First-principles data

Within r2SCAN, a largely disordered Sc/a-HfO2 gate stack, with 4.5 interfacial O atoms per nm² (remark: a learned potential made the glass; this method failed its lab check) is found to have an effective work function of 3.420 eV.
P63/mmc GaS(0001) on I41/amd TaBO4(100) was studied in r²SCAN+rVV10, where its work of interfacial separation equals 0.30 J m⁻², its closest atomic contact across the interface equals 3.08 Å and its interface dipole equals 0.01 eV.
Within r²SCAN with HSE06 band edges, Rh2Sb in contact with α-Ga2O3(0001) (remark: this method failed its lab check) is found to have an electron barrier height of 2.02 eV and a hole barrier height of 2.60 eV.
Within r2SCAN, amorphous Y0.9Ti0.1O1.55 on GaN (remark: a learned potential made the glass) is found to have a ρ (insulator) of 4.895 g/cm^3 and a high-frequency dielectric constant of the insulator of 3.899.
Within r²SCAN with HSE06 band edges, V3B2 on SiGe(110) (remark: this method failed its lab check) is found to have an electron barrier height of 0.62 eV and a hole barrier height of 0.41 eV.
Within r²SCAN+rVV10 with HSE06 band edges, Cu2HgSiTe4(001) (I-42m) with a CaGa2As2(11-20) (R-3m) overlayer is found to have a band offset VBM(film) − VBM(substrate) of 0.98 eV and a band offset CBM(film) − CBM(substrate) of 0.68 eV.
Fd-3m SrPd2(100) on P4/nmm ZrSiS(001) was studied in r²SCAN+rVV10, where its work of interfacial separation equals 1.46 J m⁻², its closest atomic contact across the interface equals 2.36 Å and its work function of the film minus that of the substrate equals -0.99 eV.
Within r²SCAN+rVV10 with HSE06 band edges, a bilayer with MoS2 on top of W0.75Mo0.25S2 (remark: this method failed a lab check: barrier for holes) is found to have a band offset VBM(bottom layer) − VBM(top layer) of 0.284 eV.
Within r²SCAN+rVV10 with HSE06 band edges, BaTe(100) (Fm-3m) with a ZrS3(001) (P21/m) overlayer is found to have a band offset VBM(film) − VBM(substrate) of -1.59 eV and a band offset CBM(film) − CBM(substrate) of -1.67 eV.
the junction between β-Ga0.75Al1.25O3 and β-Ga1.5Al0.5O3 on a (010) β-Ga1.5Al0.5O3 substrate was studied in a dielectric-dependent hybrid + spin-orbit coupling, where its band offset CBM(second layer) − CBM(first layer) equals -0.826 eV, its theoretical E_g(first layer) equals 6.528 eV and its theoretical E_g(second layer) equals 5.583 eV.
Within r²SCAN+rVV10 with HSE06 band edges, YSi2(103) (I41/amd) deposited on Sn2S3(001) (Pnma) (remark: this method failed a lab check: a barrier's change between two metals on one substrate) is found to have an electron barrier height of 0.23 eV and a hole barrier height of 1.00 eV.
Within r²SCAN+rVV10, CaPdF6(01-12) (R-3) on RuAs2(010) (Pnnm) is found to have a work of interfacial separation of 1.19 J m⁻², a closest atomic contact across the interface of 1.76 Å and an interface dipole of 1.09 eV.
F in place of O at the interface of Au(001) on β-Ga2O3(100) (2.83×10¹⁴ per cm²) was studied in r2SCAN (remark: a lone dopant may differ; an idealized interface; this method failed its lab check on Si and Ge), where its segregation energy from bulk β-Ga2O3 equals -0.96 eV and its n-SBH shift relative to the undoped interface equals -0.07 eV.
Within r²SCAN with hybrid band edges, amorphous B0.5Ti0.5O1.07N0.46 on 4H-SiC (remark: a learned potential made the glass; this method failed a lab check: barrier for electrons) is found to have a conduction-edge offset (insulator relative to the semiconductor) of -0.121 eV.
Within r²SCAN+rVV10 with HSE06 band edges, P42/mnm SnO2(100) on Fm-3m TbN(100) (remark: 4f levels left out) is found to have a band offset VBM(film) − VBM(substrate) of -3.17 eV and a band offset CBM(film) − CBM(substrate) of -1.05 eV.
a film of Cu(001) on LaPO4(010) (monazite type) was studied in r²SCAN+rVV10, where its interfacial separation equals 1.83 Å.
a largely disordered Pb3Ir/a-Al2O3 gate stack, with 2 interfacial O atoms per nm² was studied in r2SCAN (remark: a learned potential made the glass), where its work function of the separated electrode equals 4.052 eV and its unrelaxed W_sep equals 0.980 J m⁻².
TiAl(110) (P4/mmm) deposited on KErS2(0001) (R-3m) was studied in r²SCAN+rVV10 with HSE06 band edges (remark: this method failed a lab check: a barrier's change between two metals on one substrate; 4f levels left out), where its electron barrier height equals 2.92 eV and its hole barrier height equals 0.28 eV.
a film of a-Al0.7Ga0.3O1.5 on 4H-SiC was studied in r²SCAN with hybrid band edges (remark: a learned potential made the glass), where its valence-edge offset (barrier for holes) equals 2.939 eV.
Within r2SCAN, CaF2 in Fm-3m (remark: a coarse k-mesh leaves it low) is found to have an electronic dielectric constant of 2.2. When it is measured, the electronic permittivity is 2.056 (at visible frequencies).
HfB2 in contact with ZnTe(110) was studied in r²SCAN with HSE06 band edges (remark: this method failed a lab check: a barrier's change between two contacts on one III–V crystal; this method failed a lab check: a barrier's change between two nitrides or other such compounds on Si or Ge), where its electron barrier height equals 0.66 eV and its hole barrier height equals 1.30 eV.
the junction between GaP and Al0.375Ga0.625As0.0625P0.9375 on a (110) GaP substrate was studied in HSE06 + spin-orbit coupling, where its band offset CBM(second layer) − CBM(first layer) equals -0.235 eV, its band offset VBM(first layer) − VBM(second layer) equals 0.151 eV, its theoretical E_g(first layer) equals 2.218 eV and its theoretical E_g(second layer) equals 2.135 eV.
Ir in contact with AlP(001) was studied in r2SCAN, where its specific interface energy γ_i equals 0.68 J m⁻².
Within r²SCAN+rVV10, Fd-3m NdMg2(100) on Pm-3m NbRh3(100) is found to have a work of interfacial separation of 3.54 J m⁻², a closest atomic contact across the interface of 2.65 Å and a work function of the film minus that of the substrate of -1.56 eV.